Rh9Cu6NaO18 (C2/m, No. 12) / r²SCAN / G-modulus 38 GPa / modulus of elasticity in tension 100 GPa
MgKSb (P4/nmm, No. 129) / the study of doping limits (r2SCAN, against HSE06's band edges) / p-type doping limit above the VBM -0.57 eV / n-type doping limit below the conduction band minimum -0.12 eV
BiPtBa (P213, No. 198) / r²SCAN / G-modulus 12 GPa / modulus of elasticity in tension 34 GPa
ZnV3O8 (Iba2), element: V / PBEsol+U+V (U and V by linear response) / largest atomic magnetic moment from PBEsol+U+V 0.73 μ_B
AlMgRbP2 (P2/c, No. 13) / r²SCAN / formation energy -0.80 eV/atom
ScMoGa6 (Cmmm) / r²SCAN / formation energy -0.28 eV/atom
Ag2MnTeO6 (R3) / r2SCAN+U+rVV10 / formation energy -1.11 eV/atom
Au3CuTi4 (Pmma, No. 51) / r²SCAN / formation energy -0.38 eV/atom